Computed values

FeSbO4 (I41md) / r2SCAN+U / theoretical density: 6.03 g/cm3 / energy above the convex hull of competing phases: -80 meV per atom; vs lab value: FeSbO4 (rutile, P42/mnm): density 6 g/cm³ (powder)
Pb3Ti2O7 (I4/mmm) / r2SCAN+rVV10 / theoretical density: 8.72 g/cm3 / energy above the convex hull of competing phases: 56 meV per atom / E_coh per atom: 5.58 eV per atom
hexagonal close-packed Zr / r²SCAN / theoretical density: 6.45 g/cm3 / E_coh per atom: 5.68 eV per atom / DOS(E_F): 0.764 per eV per atom; vs lab value: density 6.44 g/cm³ (298 K), cohesive energy 6.25 eV per atom (0 K)
Fe5Al6 (Immm) / r²SCAN / theoretical density: 5.02 g/cm3 / energy above the convex hull of competing phases: 48 meV per atom / E_coh per atom: 4.28 eV per atom / DOS(E_F): 0.40 per eV per atom
C15 NbCo2 (Fd-3m) / r²SCAN / theoretical density: 8.99 g/cm3 / energy above the convex hull of competing phases: 15 meV per atom / E_coh per atom: 5.36 eV per atom / DOS(E_F): 0.69 per eV per atom
NiPd (R-3m) / r²SCAN / theoretical density: 10.44 g/cm3 / energy above the convex hull of competing phases: 49 meV per atom / E_coh per atom: 4.34 eV per atom / DOS(E_F): 0.49 per eV per atom
V3BO6 (Pnma) / r2SCAN+U+rVV10 / theoretical density: 4.50 g/cm3 / energy above the convex hull of competing phases: 0 meV per atom
YRuB2 (Pnma) / r²SCAN / theoretical density: 7.06 g/cm3 / energy above the convex hull of competing phases: 2 meV per atom / E_coh per atom: 6.35 eV per atom / DOS(E_F): 0.63 per eV per atom